Computed values

Compound & Space group & System & Theory & Remark & Phonon mean free path (below which 50% of the heat is carried) [nm] \\
\hline
ZnInGaO4 & No. 160 & phosphorus-for-oxygen substitution (PO), ordered model, (3 Ga + 1 Zn)-coordinated O site, charge +1, P relaxed off the site, no free-carrier scattering, 1e20 defects/cm³, 300 K, relaxation-time approximation & HSE06 (partly with r2SCAN force constants) + T-matrix and Boltzmann transport & the same calculation in r2SCAN missed its lab check on dopants that give free carriers; the defect's scattering is probably a little low; the real, disordered material conducts heat much less well & 230 \\